Computed values

Task: estimate the DFT-PBE result for the point defect V_C⁰ in PbGeCSi in #160 (supercell of 28 atoms).
Answer: maximum displacement of a host atom from its unrelaxed position 0.350 Å

Q: What does PBE+D4 give for ordered AlP₀.₅As₀.₂₅Sb₀.₂₅ (010) in #8 (thickness t = 8.1 Å) (remark: doubtful: it includes the strain energy of another functional's geometry)?
A: The surface formation energy is 0.89 J/m^2.